Calculated properties

Formula	Case	Theory	Remark	Gallium 2p3/2 core-electron binding energy shift (ΔCEBE) from the same level in the substrate [eV]
clean β-Ga₂O₃(010) slab	surface Ga atom (bonded to 3 O, and to Br of the adsorbate; 0.1 Å below the adsorbate-free surface's top heavy atom; Ga-O 1.81 to 1.87 Å, Ga-adsorbate Br 2.41 Å) beside reacted HBr (split into Br (on Ga) and H (on O)), coverage = 0.73/nm2	PBEsol ΔSCF on r2SCAN+rVV10 geometries	its lab check passed, but had no case like this; the surface is metastable, as it has a lower form; other products may be lower	0.90
clean GaN(101̄0) surface	surface Ga atom (bonded to 3 N, and to F of the adsorbate; 0.1 Å below the adsorbate-free surface's top heavy atom) beside intact adsorbed BF3, coverage = 1.01/nm2	PBEsol ΔSCF on r2SCAN+rVV10 geometries	its lab check passed, but had no case like this; partly dissociated, with a bond stretched by over 18%	0.44